Task: estimate the r2SCAN meta-GGA result for layered perovskite Nb2LaLiO7 (I-4m2).
Answer: D_calc 4.97 g/cm3, energy relative to the most stable decomposition products 73 meV per atom and atomisation energy per atom 6.53 eV per atom

Task: estimate the r2SCAN meta-GGA result for TaAlPb2O6 (Fm-3m).
Answer: D_calc 9.88 g/cm3 and atomisation energy per atom 5.85 eV per atom

Q: What does DFT (PBE) give for ScBO3 (R32)?
A: The D_calc is 3.31 g/cm3 and the atomisation energy per atom is 6.90 eV per atom.
In the lab, ScBO3 (calcite type, R-3c) shows a density of 3.45 g/cm³.

Task: estimate the r2SCAN meta-GGA result for AuCaP (P6_3/mmc).
Answer: D_calc 7.13 g/cm3, energy relative to the most stable decomposition products -86 meV per atom, atomisation energy per atom 3.98 eV per atom and electronic DOS g(E_F) 0.053 per eV per atom

Task: estimate the r2SCAN meta-GGA result for SnSrN2 (I-42d).
Answer: D_calc 5.72 g/cm3, energy relative to the most stable decomposition products 0 meV per atom and atomisation energy per atom 4.15 eV per atom

Task: estimate the r²SCAN+rVV10 result for WO2Br2 (Fmm2).
Answer: D_calc 5.62 g/cm3, energy relative to the most stable decomposition products -27 meV per atom and atomisation energy per atom 4.97 eV per atom

Task: estimate the r2SCAN meta-GGA result for CrNa2O3 (Cmc2_1).
Answer: D_calc 2.97 g/cm3, energy relative to the most stable decomposition products 41 meV per atom and atomisation energy per atom 4.40 eV per atom

Q: What does r2SCAN meta-GGA give for BeCl2 (I2_13)?
A: The D_calc is 0.56 g/cm3, the energy relative to the most stable decomposition products is 23 meV per atom and the atomisation energy per atom is 3.76 eV per atom.
As measured, BeCl2 (phase not stated) has a density of 1.9 g/cm³ (specific gravity) and a cohesive energy of 3.66 eV per atom (heats of formation).